Cs₃RbAu₂AsP (Pm, monoclinic), fixed Cs₃KAu₂AsP cell by r2SCAN+D3(BJ) -> calculated energy gap 0.96 eV
GeSi₂ (I4₁/amd, tetragonal), uniaxial [100] strain of -2% by DFT (r2SCAN) (remark: doubtful: two programs disagree under PBEsol) -> phonon thermal conductivity along the c-axis at room temperature 53.28 W/mK
L12 ZrIr₃ by DFT (PBEsol) -> wavenumber of the lowest-lying optical phonon at the Brillouin zone centre (negative if imaginary) 142.5 1/cm
Ta₃Pd₂ (I4/mmm, tetragonal) by DFT (LDA) -> electronic density of states near the Fermi level (within about 0.2 eV) 0.676 states/eV per atom
CaSc₂ZrO₆ (R3, rhombohedral), at 7.5 GPa by hybrid DFT (HSE06) -> calculated energy gap 6.17 eV
VNbO5 (P4/nmm) by BEEF-vdW -> hole effective mass m_h* harmonically averaged over directions 3.391 m₀
Au₂Ga₂Te₃Se (C2, monoclinic), biaxial ε_∥ = -1.2%, (001) plane by hybrid DFT (HSE06) -> calculated energy gap 0.26 eV
Nb₃W₅ (P4/mmm, tetragonal) by hybrid DFT (HSE06) -> formation energy per atom -0.06 eV/atom
CuSnAsSb (R3m, rhombohedral) by SevenNet-l3i5 (machine-learned potential) -> elastic modulus C44 8.23 GPa, ν (Hill average) 0.387, v_L (polycrystal) 3.450 km s⁻¹, polycrystalline transverse sound velocity 1.479 km s⁻¹, Debye temperature from elastic constants 165.6 K
Ag₃Cu (I4/mmm, tetragonal), fixed Pd₃Cu cell by DFT (r2SCAN) -> phonon-limited basal-plane resistivity at room temperature 1.503 uOhm cm, ρ_c (phonon-limited, 300 K) 1.443 uOhm cm, electron-phonon coupling strength λ 0.113, electronic mean free path at room temperature 54.87 nm
Mn₅Os (Cmmm, orthorhombic) by vdW-DF (remark: doubtful: the run may have ended in a false, metastable or unconverged electronic or spin state) -> magnetization M 0.00 Bohr magnetons per atom
BiSeO (I4/mmm, tetragonal) by DFT (PBEsol) -> isotropic shear modulus μ (Hill approximation) 19.99 GPa, VRH-averaged elastic modulus E 55.24 GPa, elastic modulus C11 132.4 GPa, elastic modulus C12 78.79 GPa, elastic modulus C13 43.71 GPa
K2NiF4-type Rb₂MgF₄, uniaxial [100] strain of +3% by r2SCAN+D3(BJ) -> V/N 16.1 A^3/atom
Ga₂Al₂N₃P (P3m1, trigonal), biaxial ε_∥ = +1.6%, (0001) plane by DFT (r2SCAN) -> lattice constant a 3.350 Å, c-axis length 10.76 Å, density 4.232 g/cm3, mean nearest-neighbour distance 1.967 Å, shortest Ga–X distance (X in the first shell) 1.972 Å, longest Ga bond length in the first coordination shell 2.206 Å
BaPbS₂ (Pm, monoclinic) by DFT (r2SCAN) (remark: without LO-TO splitting) -> ω_max(Γ) 200 1/cm
VNb (Cmmm, orthorhombic) by N12-SX -> calculated energy gap 0.00 eV
SbN₂F₅ (Immm, orthorhombic) by PBEsol+D3 (remark: doubtful: it relaxed to a cell whose proportions differ from the given one's by over 8%) -> formation energy per atom -1.67 eV/atom
Ag₂AlGaS₃Te (P1, triclinic) by EV93 -> average high-frequency dielectric constant 6.379, orientationally averaged refractive index in the long-wavelength limit 2.526
TaNiSi (F4̄3m, cubic) by DFT (r2SCAN) -> electronic density of states near the Fermi level (within about 0.2 eV) 0.703 states/eV per atom, average Fermi velocity 3.954 10⁵ m/s, direction-averaged Drude plasma frequency 4.735 eV, direction-averaged ρλ 9.473 10⁻¹⁶ Ω m²
Mg₂IrCu₃ (R3̄m, rhombohedral) by DFT (PBEsol) -> V/N 14.3 A^3/atom
Ge₂SSe₃ (Pm, monoclinic) by DFT (LDA) -> electronic density of states near the Fermi level (within about 0.2 eV) 0.280 states/eV per atom
1T-zirconium ditelluride (P3̄m1, trigonal), uniaxial [11̄00] strain of +1.5% by r2SCAN+D3(BJ) -> calculated energy gap 0.00 eV
Y3AsTe2 (P-3m1) by DFT (LDA) -> calculated energy gap 0.00 eV
Ge7SSe5Te (R3m) by DFT (r2SCAN) (remark: doubtful: it relaxed to a cell whose proportions differ from the given one's by over 8%) -> wavenumber of the lowest-lying optical phonon at the Brillouin zone centre (negative if imaginary) 26.86 1/cm, average lattice thermal conductivity at room temperature 1.556 W/mK, phonon thermal conductivity perpendicular to the c-axis at room temperature 1.965 W/mK, phonon thermal conductivity along the c-axis at room temperature 0.738 W/mK, direction-averaged lattice contribution to the thermal conductivity at room temperature with every element isotopically pure 1.571 W/mK
LaNbS₄ (I4₁/a, tetragonal) by TM -> V/N 24.6 A^3/atom
delta-Al₃Ni₂ by MACE-MPA-0 (machine-learned potential) -> wavenumber of the lowest-lying optical phonon at the Brillouin zone centre (negative if imaginary) 181.2 1/cm
Ag5AuCu2 (I4/mmm) by DFT (r2SCAN) (remark: doubtful) -> phonon-limited basal-plane resistivity at room temperature 3.127 uOhm cm, electron-phonon coupling strength λ 0.189
Zn₂AsI (I4̄2d, tetragonal) by DFT (r2SCAN) -> low-frequency dielectric constant 12.7
NbRuCuAl (F4̄3m, cubic) by SevenNet-l3i5 (machine-learned potential) -> wavenumber of the lowest-lying optical phonon at the Brillouin zone centre (negative if imaginary) 134.5 1/cm
MgZnS₂ (P4̄m2, tetragonal) by GLLB-SC -> calculated energy gap 4.57 eV
IrPdCuAl (F4̄3m, cubic) by DFT (r2SCAN) -> calculated energy gap 0.00 eV
La₆Al₂O (Fm3̄m, cubic) by SevenNet-0 (machine-learned potential) (remark: without LO-TO splitting) -> ω_max(Γ) 129 1/cm